First-principles data

niobium phosphide in P-6m2, #187, partner: Cu(111)
functional: r2SCAN meta-GGA
r2SCAN work of adhesion to Cu(111): 2.60 J m⁻²
wetting ratio with the copper (111) surface calculated using the r²SCAN meta-GGA: 0.83

SnNb3P2 in P-6m2, #187, partner: Cu(111)
functional: r2SCAN meta-GGA
r2SCAN work of adhesion to Cu(111): 3.62 J m⁻²
wetting ratio with the copper (111) surface calculated using the r²SCAN meta-GGA: 1.16

Os2ReVTi8B12 in P2/m, #10, partner: Cu(111)
functional: r2SCAN meta-GGA
r2SCAN work of adhesion to Cu(111): 3.57 J m⁻²
wetting ratio with the copper (111) surface calculated using the r²SCAN meta-GGA: 1.14

Nb2TaHfP3S in P3m1, #156, partner: Cu(111)
functional: r2SCAN meta-GGA
r2SCAN work of adhesion to Cu(111): 3.60 J m⁻²
wetting ratio with the copper (111) surface calculated using the r²SCAN meta-GGA: 1.15

Nb2Ta2P3S in P-6m2, #187, partner: Cu(111)
functional: r2SCAN meta-GGA
r2SCAN work of adhesion to Cu(111): 1.24 J m⁻²
wetting ratio with the copper (111) surface calculated using the r²SCAN meta-GGA: 0.39
γ_int with Cu(111) (r2SCAN): 1.92 J m⁻²